Simulation summary

| Compound | System | Theory | Remark | Result |
|---|---|---|---|---|
| Ru(0001), with a quarter layer of O in hcp hollows (2×2) | Cl atom (bonded to Zr, and to Ru of the surface; one of 2 alike) of intact adsorbed ZrCl4, coverage 0.99 per nm² | PBEsol ΔSCF on r²SCAN+rVV10 geometries | its lab check passed, but had no case like this | Cl 2p3/2 core-level binding energy (CLBE, Fermi-level reference, aligned to one measured peak) 198.54 eV |
| unimolecular gas-phase decomposition of Sb(SH) to Sb + SH | - | CCSD(T)//ωB97X-D3(BJ) | not checked against measurements | bond dissociation energy at 0 K 2.23 eV |
| Na–Ta pair (neutral atoms, isolated) | spin treatment: unrestricted, state: lowest found | scalar-relativistic r²SCAN | - | number of excess majority-spin electrons at a distance of 0.6 Å 2; number of excess majority-spin electrons at a distance of 0.7 Å 0.00; number of excess majority-spin electrons at a distance of 0.8 Å 0.00; number of excess majority-spin electrons at a distance of 0.9 Å 0.00; number of excess majority-spin electrons at a distance of 1 Å 0.00; number of excess majority-spin electrons at a distance of 1.1 Å 0.00 |
| perovskite NdAlO3 | stress-free, space group R-3c | r²SCAN+rVV10 | not checked against measurements; functionals give different space groups | average bond length d_av of Nd 2.577 Å; minimum first-shell bond length R_min of Nd 2.407 Å; effective coordination number of Nd 10.2; maximum atomic displacement of Nd relative to its ideal position 0.00 Å; average bond length d_av of Al 1.890 Å; minimum first-shell bond length R_min of Al 1.890 Å |
| SrTiO₃ (perovskite) | (110) film clamped to the lattice of SrVO3, space group Imm2 | DFT (PBEsol) | not checked against measurements | lowest Γ-point optical phonon frequency (20-atom cell, no LO-TO splitting) 54 cm^-1; maximum optical phonon frequency at Γ (20-atom cell, LO–TO splitting neglected) 844 cm^-1 |
| zinc-blende AlAs | Fᵢ center, using elemental reference phases for the atomic chemical potentials | HSE06 hybrid DFT | a lower state may be missing; not checked against measurements | formation energy (E_F = E_g/2) -2.68 eV; stable charge state q at midgap E_F -1 e; energy of formation for net charge +1 with the electron chemical potential at the VBM -2.54 eV; energy of formation for net charge -1 with the electron chemical potential at the VBM -1.64 eV |
| bixbyite In₂O₃ | Asᵢ center, +3 charge state, 1 × 10²⁰ defects per cm³, excluding phonon scattering by free carriers | PBEsol (partly with r²SCAN force constants) + T-matrix and Boltzmann transport | the same calculation in r2SCAN missed its lab check on dopants that give free carriers; the defect's scattering is probably a little low; rough, as an atom is too loosely held to be harmonic | κ_lat at 300 K with defect-induced IFC changes alone (defect mass set to zero) 5.14 W/(m K) |
| HCO* decomposition to CH* + O* on the Si termination of C49-TiSi₂(021) in the a < c < b cell setting | - | optB88-vdW//rev-vdW-DF2 | the same calculation in rev-vdW-DF2 missed its lab check | activation energy (E_a) relative to the adsorbed reactant state 0.31 eV |
| wurtzite Al0.67Sc0.33N with O on 12.5% of the anion sites and compensating vacancies on 4.17% of the cation sites | stress-free, one quasi-random Al30Sc16N42O6 cell | HSE06 hybrid DFT | - | open-circuit longitudinal sound velocity along the c axis 8.52 km s⁻¹ |
| (010) surface of fluorinated β-Ga₂O₃, 11.6 F atoms/nm² | reaction Ga* + 3 F* + 2 CH4(g) → Ga vacancy + GaF(CH3)2(g) + 2 HF(g) at a top Ga atom (originally bonded to 3 F and 2 O), lateral cell area of 1.37 nm² | ωB97M-V//r²SCAN+rVV10 | r2SCAN+rVV10 missed its lab check on which materials etch; the surface is metastable, as it has a lower form | overall reaction energy per atom removed 6.39 eV |
| conversion of NH₃* + Cl* into NH₂* + HCl* on the Si-terminated PtSi(011) slab (bulk cell with b < a < c) | - | rev-vdW-DF2 | this method missed its lab check | barrier height from the separately adsorbed reactants 1.36 eV |
| non-crystalline In–Ga–Zn oxide with [In]:[Ga]:[Zn] = 2:2:1 | O atom (bonded to 2 In and 1 Ga; to 1 In and 2 Ga without the defect; 3.32 Å from the defect) at interstitial H (charge -1; as a hydroxyl; nearest metals Zn at 2.5 Å, In at 2.6 Å, In at 2.6 Å, Zn at 2.9 Å and Ga at 3.0 Å) | LAK on r²SCAN geometries | such values missed their lab check; a learned potential made the glass; metals trap two of the electrons, and in HSE06 such forms are almost never as stable as charge +1; includes a lasting rearrangement of the glass; the sign means little, as η is near 1 | NQCC C_Q for ¹⁷O 3.96 MHz |